| formula | symmetry | theory | result |
|---|---|---|---|
| monoclinic CrVGe2 | C2/m | DFT (r2SCAN) | largest atomic moment 2.93 μB; magnetisation 0.00 T; size of the spin polarisation at Fermi level 0.00 % |
| orthorhombic ScFeSe3 | Ibam | r²SCAN+rVV10 | largest atomic moment 3.24 μB; magnetisation 0.00 T |
| monoclinic Mn4N3 | C2/m | DFT (r2SCAN) | largest atomic moment 3.46 μB; magnetisation 0.00 T; size of the spin polarisation at Fermi level 0.00 %; lead of parallel spins over the best other order -236 meV per magnetic atom |
| trigonal Ni7O8 | P-3m1 | r²SCAN+U | largest atomic moment 1.87 μB; magnetisation 0.00 T; size of the spin polarisation at Fermi level 100 %; lead of parallel spins over the best other order -63 meV per magnetic atom |